DFT results

gaseous CrBr3, name: chromium tribromide by ωB97M-V//ωB97X-D3(BJ) => multiplicity of the electronic ground state 4
gaseous SiCpH, name: (cyclopentadienyl)hydridosilicon by ωB97M-V//ωB97X-D3(BJ) => multiplicity of the electronic ground state 1
gaseous OsCl3, name: osmium trichloride by ωB97M-V//ωB97X-D3(BJ) => multiplicity of the electronic ground state 4
gaseous Ga(OH) by ωB97M-V//PBE0-D3(BJ) => ground-state spin multiplicity (2S+1) 1
gaseous CH⁻, anion of: methylidyne by ωB97M-V//ωB97X-D3(BJ) => multiplicity of the electronic ground state 3
gaseous TaO⁺, cation of: tantalum monoxide by ωB97M-V//ωB97X-D3(BJ) => multiplicity of the electronic ground state 3
gaseous Rh(EtCp)(cod), cod: 1,5-cyclooctadiene by ωB97M-V//PBE0-D3(BJ) => ground-state spin multiplicity (2S+1) 1
gaseous NiF(acac)⁻, anion of: (acetylacetonato)fluoronickel by ωB97M-V//ωB97X-D3(BJ) => multiplicity of the electronic ground state 2
gaseous BH(PH3)⁻, anion of: hydrido(phosphine)boron by ωB97M-V//ωB97X-D3(BJ) => multiplicity of the electronic ground state 2
gaseous TaCl3(OEt)⁻, anion of: trichloro(ethoxo)tantalum by ωB97M-V//ωB97X-D3(BJ) (remark: spin-contaminated) => multiplicity of the electronic ground state 1
gaseous Mo(CH3)F4 by ωB97M-V//ωB97X-D3(BJ) => ground-state spin multiplicity (2S+1) 2
gaseous Ti(NEt2), name: (diethylamido)titanium by ωB97M-V//ωB97X-D3(BJ) (remark: a ground state's spin is unsure) => multiplicity of the electronic ground state 4